DFT results

tetragonal ordered Hf0.5Zr0.5N in P4/mmm / MACE-MPA-0 (machine-learned potential) / bulk modulus: 267 GPa
ScSbTe3 in P2/m / PBE+D3(BJ) / bulk modulus: 34 GPa
NaLiCr2F8 in Immm / MACE-MPA-0+D3(BJ) (machine-learned potential) / bulk modulus: 49 GPa
rhombohedral LaBiAl2O6 in R3 / MACE-MPA-0 (machine-learned potential) / bulk modulus: 154 GPa
RuNiSi2 in P21 / DFT (PBEsol) / bulk modulus: 233 GPa
orthorhombic LiAgCl2 in Pmmn / PET-MAD-S 1.6 (machine-learned potential) / bulk modulus: 39 GPa
cubic CrAu3 in Pm-3m / SevenNet-0 (machine-learned potential) / bulk modulus: 120 GPa
face-centered cubic gold / DFT (PBE) / bulk modulus: 139 GPa [experiment: bulk modulus 167 GPa (fcc, 298 K)]